Compound; Symmetry; Theory; Magnetization M [μB/atom]
As1 Ba2 Mn2 P3; No. 44; r²SCAN; 0.00